Computed values

Compound	Symmetry	Theory	Density of states within about 0.4 eV of the Fermi level [states/eV per atom]
MoSTe	Pm	r2SCAN+D3(BJ)	0.318
AuCu3-type YSn₃	Pm-3m	PBEsol	0.502